Simulation summary

ordered W$_{0.75}$Mo$_{0.25}$Te$_{2}$ in P$\bar{6}$m2, hexagonal / r2SCAN+rVV10 / ratio of bulk to shear moduli (K/G): 1.26 / compressional wave velocity: 3.03 km/s / sound velocity v$_{T}$ (shear mode): 1.88 km/s / average sound velocity: 2.07 km/s / Debye temp.: 209 K / minimum lattice thermal conductivity: 0.43 W/m·K
Ca$_{4}$Rh$_{7}$Sb$_{6}$ in Im$\bar{3}$m, cubic / DFT-r2SCAN (remark: metallic, and in good metals electrons carry most of the heat) / ratio of bulk to shear moduli (K/G): 1.67 / compressional wave velocity: 4.93 km/s / sound velocity v$_{T}$ (shear mode): 2.84 km/s / average sound velocity: 3.16 km/s / Debye temp.: 348 K / minimum lattice thermal conductivity: 0.81 W/m·K
Ca$_{2}$Au$_{4}$Zn$_{3}$Sn in P$\bar{4}$m2, tetragonal / DFT-r2SCAN (remark: metallic, and in good metals electrons carry most of the heat) / ratio of bulk to shear moduli (K/G): 5.85 / compressional wave velocity: 3.17 km/s / sound velocity v$_{T}$ (shear mode): 1.18 km/s / average sound velocity: 1.34 km/s / Debye temp.: 145 K / minimum lattice thermal conductivity: 0.41 W/m·K
LuIrGe in Pnma, orthorhombic / DFT-r2SCAN (remark: metallic, and in good metals electrons carry most of the heat) / ratio of bulk to shear moduli (K/G): 2.04 / compressional wave velocity: 4.35 km/s / sound velocity v$_{T}$ (shear mode): 2.37 km/s / average sound velocity: 2.64 km/s / Debye temp.: 301 K / minimum lattice thermal conductivity: 0.74 W/m·K
Ba2PdCuN in P4/mmm / DFT-r2SCAN (remark: metallic, and in good metals electrons carry most of the heat) / ratio of bulk to shear moduli (K/G): 2.08 / compressional wave velocity: 3.86 km/s / sound velocity v$_{T}$ (shear mode): 2.09 km/s / average sound velocity: 2.33 km/s / Debye temp.: 242 K / minimum lattice thermal conductivity: 0.54 W/m·K
La$_{2}$Mo$_{2}$O$_{9}$ in P1, triclinic / DFT-r2SCAN / ratio of bulk to shear moduli (K/G): 2.66 / compressional wave velocity: 4.20 km/s / sound velocity v$_{T}$ (shear mode): 2.10 km/s / average sound velocity: 2.36 km/s / Debye temp.: 288 K / minimum lattice thermal conductivity: 0.79 W/m·K
CaRe$_{2}$O$_{8}$ in P$\bar{3}$m1, trigonal / r2SCAN+rVV10 / ratio of bulk to shear moduli (K/G): 1.61 / compressional wave velocity: 3.14 km/s / sound velocity v$_{T}$ (shear mode): 1.83 km/s / average sound velocity: 2.03 km/s / Debye temp.: 243 K / minimum lattice thermal conductivity: 0.61 W/m·K
Tb$_{2}$Fe$_{2}$Si$_{2}$C in C2/m, monoclinic / DFT-r2SCAN (remark: metallic, and in good metals electrons carry most of the heat) / ratio of bulk to shear moduli (K/G): 1.39 / compressional wave velocity: 5.32 km/s / sound velocity v$_{T}$ (shear mode): 3.22 km/s / average sound velocity: 3.56 km/s / Debye temp.: 423 K / minimum lattice thermal conductivity: 1.0 W/m·K
BaNb$_{3}$S$_{6}$ in P6$_{3}$/mcm, hexagonal / DFT-r2SCAN (remark: metallic, and in good metals electrons carry most of the heat) / ratio of bulk to shear moduli (K/G): 1.83 / compressional wave velocity: 5.09 km/s / sound velocity v$_{T}$ (shear mode): 2.87 km/s / average sound velocity: 3.19 km/s / Debye temp.: 331 K / minimum lattice thermal conductivity: 0.73 W/m·K
IrZnIn in Pmmm, orthorhombic / DFT-r2SCAN (remark: metallic, and in good metals electrons carry most of the heat) / ratio of bulk to shear moduli (K/G): 2.26 / compressional wave velocity: 4.43 km/s / sound velocity v$_{T}$ (shear mode): 2.34 km/s / average sound velocity: 2.61 km/s / Debye temp.: 292 K / minimum lattice thermal conductivity: 0.71 W/m·K
Co$_{3}$Ir$_{2}$Pt$_{2}$ in C2/m, monoclinic / DFT-r2SCAN (remark: metallic, and in good metals electrons carry most of the heat) / ratio of bulk to shear moduli (K/G): 2.26 / compressional wave velocity: 4.85 km/s / sound velocity v$_{T}$ (shear mode): 2.56 km/s / average sound velocity: 2.86 km/s / Debye temp.: 359 K / minimum lattice thermal conductivity: 0.99 W/m·K
CaAgSn$_{2}$S$_{4}$ in P2/m, monoclinic / DFT-r2SCAN (remark: metallic, and in good metals electrons carry most of the heat) / ratio of bulk to shear moduli (K/G): 2.23 / compressional wave velocity: 4.59 km/s / sound velocity v$_{T}$ (shear mode): 2.43 km/s / average sound velocity: 2.72 km/s / Debye temp.: 287 K / minimum lattice thermal conductivity: 0.66 W/m·K
Ti$_{5}$NbRh$_{6}$ in Immm, orthorhombic / DFT-r2SCAN (remark: metallic, and in good metals electrons carry most of the heat) / ratio of bulk to shear moduli (K/G): 2.71 / compressional wave velocity: 5.97 km/s / sound velocity v$_{T}$ (shear mode): 2.97 km/s / average sound velocity: 3.33 km/s / Debye temp.: 403 K / minimum lattice thermal conductivity: 1.1 W/m·K
rhombohedral Fe-I boracite (Fe$_{3}$B$_{7}$O$_{13}$I) / r2SCAN+U / ratio of bulk to shear moduli (K/G): 1.69 / compressional wave velocity: 8.04 km/s / sound velocity v$_{T}$ (shear mode): 4.62 km/s / average sound velocity: 5.14 km/s / Debye temp.: 719 K / minimum lattice thermal conductivity: 2.1 W/m·K
Sc3MnC4 in Immm, #71 / DFT-r2SCAN (remark: metallic, and in good metals electrons carry most of the heat) / ratio of bulk to shear moduli (K/G): 1.26 / compressional wave velocity: 8.92 km/s / sound velocity v$_{T}$ (shear mode): 5.54 km/s / average sound velocity: 6.11 km/s / Debye temp.: 808 K / minimum lattice thermal conductivity: 2.2 W/m·K
TaVSi$_{2}$As$_{2}$ in P4mm, tetragonal / DFT-r2SCAN (remark: metallic, and in good metals electrons carry most of the heat) / ratio of bulk to shear moduli (K/G): 1.43 / compressional wave velocity: 6.27 km/s / sound velocity v$_{T}$ (shear mode): 3.77 km/s / average sound velocity: 4.17 km/s / Debye temp.: 502 K / minimum lattice thermal conductivity: 1.3 W/m·K